DFT results

Rh₆Pt (space group #12), +0.8% strain applied along the [010] axis | r²SCAN | theoretical E_gap: 0.00 eV